First-principles data

[PBEsol] Ti₆PdSn (Pm-3, No. 200): E_f = -0.36 eV/atom